Calculations on a Zn atom (with a share of the trapped electrons; neighbours O at 1.84, 2.06 and 2.11 Å; nearest metal In at 2.43 Å; 3.86 Å from the defect) at an O vacancy holding one H (charge -1; as H on metal; the missing O was bonded to 3 In and 1 Ga; nearest metals Ga at 1.9 Å, In at 2.6 Å, In at 2.7 Å, In at 3.1 Å and Ga at 3.2 Å) in low-density a-InGaZnO$_{4}$ model with ρ = 5.53 g·cm⁻³ with r2SCAN ΔSCF (remark: not checked against measurements; a learned potential made the glass; metals trap two of the electrons, and in HSE06 such forms are almost never as stable as charge +1; includes a lasting rearrangement of the glass; without the cell's charged background, about 0.2 eV higher per unit of positive charge) yield a Zn 2p BE shift vs. mean Zn BE of the defect-free film of -0.14 eV.